Formula; Symmetry; Case; Theory; Remark; Result
Ag(PF₆)₂; #2; -; r²SCAN+rVV10; -; "monolayer total magnetic moment 1 μB per formula unit; layer thickness between outermost atomic planes 6.75 Å; centre-to-centre layer separation in the crystal 7.81 Å; shortest interlayer contact 2.83 Å"
(011̄2) Rb₃Au₃Sb₂ surface; #166; terminated by a half-occupied layer of RbAu over Rb, from the bulk band edges; HSE06 hybrid DFT; -; conduction band minimum below the vacuum level 1.37 eV
magnesium oxide; -; Al–F defect pair (Al_Mg–F_O); HSE06 hybrid DFT; -; "metastable transition level ε(2+/+) measured from the VBM 6.03 eV; metastable transition level ε(2+/+) measured down from the CBM 0.52 eV; metastable transition level ε(+/0) measured from the VBM 5.80 eV; metastable transition level ε(+/0) measured down from the CBM 0.74 eV"
Bi₆MgO₈(SO₄)₂; #5; substitutional Al on the Mg site, growth conditions giving the lowest defect formation energy; r²SCAN with HSE06 band edges; -; defect formation energy E^f for a mid-gap Fermi level 0.03 eV
(010) IrSb₂ surface; #14; terminated by Sb over Ir; r2SCAN meta-GGA; -; "E − E_VBM of occupied surface states 0.23 eV; lowest empty surface level below the bottom of the conduction band 0.21 eV; mean of the two principal surface stresses (tension positive) 0.2 N/m"
(100) TiRuSi surface; #62; terminated by Ti over Ru; r2SCAN meta-GGA; -; Δz of surface Ti (positive away from the slab center) -0.45 Å
α-PbO; P4/nmm; C on O's site; HSE06 hybrid DFT; further charges may be stable; "transition level ε(-/2-) measured from the VBM 1.49 eV; transition level ε(-/2-) measured down from the CBM 0.47 eV"
3C-SiC; F-43m; N on C's site next to P on Si's site; HSE06 hybrid DFT; shallow levels aren't counted; "highest thermodynamically stable charge state 2 e; lower limit of the stable charge-state range 0 e"
(0001) YSc₂Mg₆ surface; #191; terminated by a half-occupied layer of YSc₂ over 6 Mg; r2SCAN meta-GGA; -; "Δz of surface Y (positive away from the slab center) -0.02 Å; Δz of surface Sc (positive away from the slab center) -0.30 Å"
Co₃InSnS₂; #166; Sn vacancy defect; r²SCAN with HSE06 band edges; -; "zero-phonon transition energy for electron capture by the q = +1 defect 0.37 eV; dFC (electron capture, initial charge state +1) 0.06 eV; luminescence band maximum for radiative capture of an electron by the defect with charge +1 0.30 eV; emission bandwidth at 300 K for electron capture by a center of charge +1 0.14 eV"
(201̄) La₂Y₃Ni₂ surface; #12; terminated by La over Y; r2SCAN meta-GGA; -; WF 2.78 eV
columbite-type zinc metavanadate; -; vanadium-on-Zn antisite defect; r²SCAN with HSE06 band edges; further charges may be stable; "zero-phonon line energy E_ZPL for capture of a hole by the defect with charge +2 1.96 eV; relaxation energy for hole capture in charge state +2 0.73 eV; mean phonon energy Eph for capture of a hole by the +2 charge state 77 meV; lower-bound Huang-Rhys factor for capture of a hole by the defect with charge +2 9.4; classical nonradiative hole-trapping barrier (defect charge +2 before capture) 0.52 eV; luminescence band maximum for radiative capture of a hole by the defect with charge +2 1.23 eV"
(101) EuBi₂S₄ surface; #62; terminated by 2 S over Bi and Eu; r2SCAN meta-GGA; -; WF 4.81 eV
indium phosphide; -; substitutional Ti on the In site, growth conditions giving the lowest defect formation energy; r²SCAN+rVV10 with HSE06 band edges; -; defect formation energy E^f for a mid-gap Fermi level 1.71 eV
B0.633Ni0.367As; F-43m; random alloy; r2SCAN meta-GGA; -; V/N 14.8 A^3/atom
ZnTa2O6; P42/mnm; O vacancy, site 4f at 0.31 0.31 0; DD-RSH-CAM; further charges may be stable; "transition level ε(2+/0) measured from the VBM 4.21 eV; transition level ε(2+/0) measured down from the CBM 1.25 eV"